DFT results

## monoclinic SbSeCl (space group C2/m), isolated sheet, thickness 1 layer
LDA results
remark: doubtful: it includes the strain energy of another functional's geometry
formation energy: -0.5 eV per atom

## trigonal Cd4HgZnSe6 (space group P3m1), Ag_Cd (site 3 of 4), 1/16 substitution
LDA results
remark: doubtful
net spin moment of the cell: 0.002 μB
largest spin moment on one atom: 0.000 μB

## 2H-SiC (space group P6_3mc), Se_C, 1/36 substitution
LDA results
theoretical widest gap near the Fermi level: 1.925 eV
theoretical gap between filled and empty levels: 0.000 eV
measured: undoped SiC (2H, P63mc): band gap = 3.2 eV

## Ge2N2O (space group Cm), Zn substituting for Ge, 1 in 12
r²SCAN+D3(BJ)-ATM results
net spin moment of the cell: 2 μB
largest spin moment on one atom: 0.660 μB

## monoclinic ordered Hg0.125Zn0.875S (space group Cm), V_Zn (q = 0) (site 4 of 7), 32-atom supercell
r2SCAN results
mean outward shift of the defect site's first shell of neighbours: -0.014 Å
largest shift of a host atom: 0.088 Å

## hexagonal Ti2W3N5 (space group P-6m2), O_N (site 2 of 3), 1/20 substitution
HISS+SOC results
density of states within about 0.4 eV of the Fermi level: 0.225 states/eV per atom

## monoclinic Ti4CoPt3Si4 (space group Pm)
AM05 results
density of states within about 0.4 eV of the Fermi level: 0.583 states/eV per atom

## orthorhombic MgCu2SiS2Se2 (space group Fmm2)
r2SCAN results
electron effective mass: 0.23 electron masses

## monoclinic Fe2Co5Ni4Pd (space group C2/m)
PBEsol results
density of states within about 0.4 eV of the Fermi level: 1.014 states/eV per atom
spin polarisation near the Fermi level: -59.61 %
largest spin moment on one atom: 2.747 μB
energy of mixing from Fe2Co5Ni5 and Fe2Co5Pd5 in the C2/m structure: 8.734 meV/atom

## tetragonal Y2Sc2CSn2 (space group I4/mmm)
HSE06 results
theoretical band gap: 0.0 eV

## SrMg3SnN4 (space group Cm), (010) surface, 6.9 Å film
HSEsol results
theoretical band gap: 0.9 eV

## rhombohedral Hf2Ti2VN5 (space group R-3m), Hf_V (q = 0), 40-atom supercell
HSE12 results
density of states within about 0.4 eV of the Fermi level: 0.272 states/eV per atom

## KGeF3, thin film exposing the (100) face, thickness: approx. 14 Å, indexing: ordered cell, substitution: Cs for outermost K
r2SCAN results
theoretical smallest direct gap: 4.008 eV

## tetragonal CaPdBN (100) (space group P4/nmm), 16.8 Å thick layer
SCAN+rVV10 results
remark: doubtful: it includes the strain energy of another functional's geometry
surface energy: 1.5 J/m²

## cubic TaCo2 (space group Fd-3m)
TM results
density of states within about 0.4 eV of the Fermi level: 1.337 states/eV per atom
spin polarisation near the Fermi level: -15.21 %
largest spin moment on one atom: 0.352 μB

## orthorhombic-II HfO2, Mn_Hf, 1/8 substitution
HSE06 results
remark: doubtful: differences from other cells or methods may come from unequal k-meshes, smearings or other settings
largest spin moment on one atom: 2.805 μB

## MgCuAgI4 (space group I-4)
GFN1-xTB (tight binding) results
electron effective mass: 0.44 electron masses

## hexagonal HfZrNbN3 (space group P-6m2), V_N (q = 0) (next to 3 Nb and 3 Zr), 48-atom supercell
r2SCAN results
mean outward shift of the defect site's first shell of neighbours: 0.013 Å
largest shift of a host atom: 0.057 Å

## ordered W0.5Mo0.5Se0.5Te1.5, Bi_Te (site 1 of 3) in a sheet, 1/18 substitution
TM results
remark: doubtful: it includes the strain energy of another functional's geometry
substitution energy: 1.6 eV

## orthorhombic Fe4CoIr7 (space group Cmmm)
PBEsol results
remark: not the ground state
bulk modulus: 241 GPa

## tetragonal HfAlC2 (space group P4/mmm), Sn_Al, 1/8 substitution
r2SCAN results
substitution energy: 1.6 eV

## monoclinic HfZr2MoC4 (space group C2/m)
PET-OMat-S (machine-learned potential) results
shear modulus (Hill average): 170.6 GPa
Young's modulus (Hill average): 415.7 GPa
Poisson's ratio (Hill average): 0.218
longitudinal speed of sound in a polycrystal: 7.396 km/s
transverse speed of sound in a polycrystal: 4.441 km/s
elastic Debye temperature: 636.8 K

## cubic V2Si2O7 (space group Fd-3m), Cl_O (next to 2 Si), 1/28 substitution
r2SCAN results
substitution energy: 5.7 eV

## rhombohedral Ag6Cu (11-20) (space group R-3), 3.7 Å thick layer
LDA results
work function: 4.7 eV